MACE-MPA-0 (machine-learned potential) gives SiSn in No. 166 an isotropic shear modulus μ (Hill approximation) of 17.87 GPa, a VRH-averaged elastic modulus E of 48.32 GPa, an elastic stiffness constant C11 of 65.98 GPa, an elastic stiffness constant C12 of 36.85 GPa, an elastic stiffness constant C13 of 46.79 GPa and an elastic stiffness constant C33 of 125.8 GPa. GGA-PBEsol gives MoW3Si8 in No. 12 (uniaxial [100] strain of -1.5%) a mean atomic volume of 13.2 A^3/atom.